Calculated properties

At the r2SCAN meta-GGA level, monoclinic U2CoOs (C2) (no spin) shows a bulk modulus K of 220 GPa. At the r2SCAN meta-GGA level, W2Fe3Si (P63/mmc) (no spin) shows a bulk modulus K of 318 GPa. At the r2SCAN meta-GGA level, CdSiO3 (R-3) shows a bulk modulus K of 196 GPa. At the DFT (PBE) level, orthorhombic CeHf3N5 (Cmcm) shows a bulk modulus K of 204 GPa. According to r2SCAN meta-GGA, Li2NiHfO4 (I-4m2) has a bulk modulus K of 143 GPa. According to r2SCAN+U, monoclinic Ni2B6O11 (C2) has a bulk modulus K of 205 GPa. According to DFT (PBE), ScNiGa2 (Cmcm) has a bulk modulus K of 107 GPa. At the r2SCAN meta-GGA level, tetragonal CaAu3Ge (P4/nmm) shows a bulk modulus K of 87 GPa. At the r2SCAN meta-GGA level, B2 ScMg (Pm-3m) (no spin) shows a bulk modulus K of 52 GPa. At the DFT (PBE) level, Dy2PtAu3In2 (P-4m2) shows a bulk modulus K of 98 GPa. According to r2SCAN meta-GGA, cubic La2MgAg (Fm-3m) has a bulk modulus K of 42 GPa. At the r2SCAN+rVV10 level, cubic Cs2LiScBr6 (Fm-3m) shows a bulk modulus K of 24 GPa. At the r2SCAN+rVV10 level, La2Pt3Pb2Bi2 (I-4m2) shows a bulk modulus K of 85 GPa. According to r2SCAN meta-GGA, cubic CdNiTe (F-43m) has a bulk modulus K of 87 GPa. According to r2SCAN meta-GGA, hexagonal Zr6CoIn2 (P-62m) has a bulk modulus K of 105 GPa. According to r2SCAN meta-GGA, B19 WIr (Pmma) has a bulk modulus K of 359 GPa.